Calculated properties

[PBE+D3(BJ)] TaSn₃Se₅Te₃ (Pm): volume per atom = 27 Å^3/atom
[DFT-PBEsol] gamma-tungstia, -1% uniaxial strain along [010] (remark: doubtful): electron effective mass = 0.40 m0 [experiment: unstrained WO3 (P21/c): electron mass = 0.9 m_e (298 K, approximate value)]
[DFT-PBEsol] Tl₂Ge₂Cl₃Br₃ (P4̄m2), at 1.5 GPa: change in cell volume = -4.405 %
[DFT-PBEsol] RbCaInP₂ (P4̄m2) (remark: doubtful): ε(0) = 11
[MACE-MPA-0 (machine-learned potential)] Ba₂SrRu₃O₉ (P4/mmm) (remark: without LO-TO splitting): highest-frequency Γ mode without LO–TO splitting = 593 cm^-1
[MACE-MPA-0 (machine-learned potential)] Ba₂SrSi₆N₂O₁₂ (P3): volume per atom = 14 Å^3/atom
[DFT-PBEsol] Ga3AlO6 (R3): directionally averaged hole effective mass (harmonic mean) = 1.486 m0
[DFT-PBE] PtNiSi₂ (Pmn2₁): D_calc = 9.270 g/cc, mean nearest-neighbor separation = 2.367 Å, unit-cell parameter a = 3.512 Å, unit cell dimension b = 5.405 Å, lattice parameter c = 5.850 Å, avg. NN distance at the Pt site (10 neighbors) = 2.607 Å
[DFT (LDA)] Sn₃SSeTe (P3m1): B0 = 60 GPa
[rev-vdW-DF2] SnZnO₂ (P4mm), at 4 GPa: volume per atom = 15 Å^3/atom
[PET-OMat-S (machine-learned potential)] BAl5N5P (P3m1), +1.6% uniaxial strain along [0001]: volume per atom = 11 Å^3/atom
[PBE+D3(BJ)] W4S7Se (P3m1), +0.8% uniaxial strain along [1-100]: unit-cell parameter a = 3.185 Å, lattice parameter c = 24.39 Å, D_calc = 8.088 g/cc, mean nearest-neighbor separation = 2.419 Å, d_min(Se–first shell) = 2.522 Å, longest Se–neighbour distance in the first coordination sphere = 2.528 Å
[DFT-PBE] BaCaTa₂O₆ (I4̄2m), on the lattice of SrCaTa2O6: mean nearest-neighbor separation = 2.155 Å, avg. NN distance at the Ba site (12 neighbors) = 2.855 Å
[GFN1-xTB (tight binding)] Ge₅Si₃ (P3m1), at 1.5 GPa: volume per atom = 23 Å^3/atom
[GFN1-xTB (tight binding)] CaTi₂O₄ (Cmcm), +0.8% uniaxial strain along [010]: mean density of states in a window of roughly ±0.4 eV centred on EF = 0.738 states/eV per atom, strain energy = 0.664 meV atom⁻¹, longitudinal stress in uniaxial tension (+) or compression (−) = 2.701 GPa
[PBE+D3(BJ)] Ge₄SSe₇ (C2), +0.5% biaxial strain in the (010) plane (remark: doubtful: it relaxed to a cell whose proportions differ from the given one's by over 8%): strain energy = 0.241 meV atom⁻¹, average in-plane normal stress (+ tensile, − compressive) = 0.296 GPa